Ba$_{4}$Zn$_{3}$Ge$_{5}$ in P$\bar{6}$m2, No. 187 by r2SCAN meta-GGA -> interband ε2 (0.5 eV) 14, interband ε2 (0.75 eV) 10, interband ε2 (1 eV) 9.0, interband ε2 (1.25 eV) 14, interband ε2 (1.5 eV) 19, interband ε2 (2 eV) 13
Ra$_{2}$HgO$_{2}$Br$_{2}$ in C2/m, No. 12 by HSE06 hybrid DFT -> calculated least direct gap 4.89 eV, calculated band gap with spin-orbit coupling 4.47 eV, calculated least direct gap with spin-orbit coupling 4.76 eV
LaRu$_{2}$Ga$_{2}$ in I4/mmm, No. 139 by r2SCAN meta-GGA -> formation energy -0.48 eV/atom
Cs$_{2}$Ho$_{2}$PaS$_{6}$ in C2/m, No. 12 by HSE06 hybrid DFT (remark: 4f levels left out) -> calculated least direct gap 1.95 eV
MnInTaO$_{6}$ in P4$_{2}$nm, No. 102 by HSE06 hybrid DFT -> sizes of the largest moments within atomic spheres (Mn) 2.65 μB
Fe$_{3}$V$_{2}$P$_{6}$O$_{24}$Te in P1, No. 1 by r²SCAN+U -> formation energy -2.19 eV/atom
TaNiSe$_{5}$ in Cmcm, No. 63 by r²SCAN+rVV10 -> quadrupole coupling size (Ta) 347 MHz, highest NQR line (Ta) 73.3 MHz
Rb$_{3}$Mn$_{2}$GeCl$_{9}$ in P$\bar{3}$m1, No. 164 by r²SCAN+U+rVV10 -> energy above hull 22 meV/atom, density 3.18 g/cm³
V3Rh2Pt3 in Immm by r2SCAN meta-GGA -> field gradient Vzz (Rh) -1.75 ×10²¹ V/m², field gradient's asymmetry (Rh) 0.60
Mg$_{3}$BiN in Pm$\bar{3}$m, No. 221 by r2SCAN meta-GGA -> mean Bader basin volume (Mg) 5.9 Å³, mean Bader basin volume (Bi) 46.2 Å³, mean Bader basin volume (N) 21.1 Å³
SrCd$_{2}$ZnF$_{8}$ in P$\bar{1}$, No. 2 by r2SCAN meta-GGA -> mean electron effective mass 0.49 m_e
Sc$_{2}$OCl$_{2}$ in C2/m, No. 12 by r²SCAN+rVV10 -> mean Bader charge (Sc) 1.46 e, mean Bader charge (O) -1.40 e, mean Bader charge (Cl) -0.76 e
TmMn$_{6}$Ga$_{2}$Sn$_{4}$ in P6/mmm, No. 191 by r2SCAN meta-GGA -> bulk modulus 68 GPa
ordered Mg$_{7}$In$_{0.5}$Al$_{0.5}$ in P4/mmm, No. 123 by r2SCAN meta-GGA -> states at the Fermi level 0.40 per eV per atom
TlAgBe2F6 in C2/c by r2SCAN meta-GGA -> electron mass (at 2° from the normal to the ab plane) 0.84 m_e, electron mass (along b) 0.99 m_e, electron mass (at 2° from a) 1.5 m_e
FeNi in P$\bar{6}$m2, No. 187 by r2SCAN meta-GGA -> reflectance (450 nm) 61 %, reflectance (550 nm) 55 %, reflectance (633 nm) 62 %, reflectance (650 nm) 64 %
Na$_{2}$TlInSe$_{4}$ in I$\bar{4}$, No. 82 by r²SCAN+rVV10 -> field gradient Vzz (Se) -25.2 ×10²¹ V/m², field gradient's asymmetry (Se) 0.73
C12H10N2O4S in P-1 by HSE06 hybrid DFT -> calculated band gap 3.06 eV
Ba3SrCa2S6 in C2/m by r²SCAN+rVV10 -> hole mass (normal to the ab plane) 0.91 m_e, hole mass (along a) 1.0 m_e, hole mass (along b) 1.0 m_e
CaMgRu$_{2}$Ge$_{2}$ in P4mm, No. 99 by r2SCAN meta-GGA -> elastic constant (C11) 157 GPa, elastic constant (C12) 40.1 GPa, elastic constant (C13) 58.5 GPa, elastic constant (C33) 116 GPa, elastic constant (C44) 31.8 GPa, elastic constant (C66) 75.4 GPa
TeO2F2 in P4/mmm by r2SCAN meta-GGA -> r2SCAN gap without the coupling 1.07 eV
Ta$_{4}$InC$_{2}$As in P$\bar{6}$m2, No. 187 by r2SCAN meta-GGA -> mean Bader charge (Ta) 1.45 e, mean Bader charge (In) -0.55 e, mean Bader charge (C) -2.03 e, mean Bader charge (As) -1.20 e
MgMnIn$_{4}$Se$_{8}$ in R3m, No. 160 by r²SCAN+rVV10 -> shear modulus 20.4 GPa, Young's modulus 55.2 GPa, Poisson ratio 0.35, density 5.44 g/cm³, hydrostatic bulk modulus 61.9 GPa, universal anisotropy index 2.0
Rb$_{5}$KI$_{6}$ in C2/m, No. 12 by r²SCAN+rVV10 -> mean electron effective mass 0.34 m_e